CrSnO3 (R3)
functional: GGA-PBEsol
remark: not the ground state
mass density: 6.596 g/cc
mean distance to the closest neighbouring atom: 2.011 angstrom
unit-cell edge length a: 5.389 angstrom
c-axis length: 13.13 angstrom
⟨dNN⟩ (Cr site, 6-fold coordination): 1.965 angstrom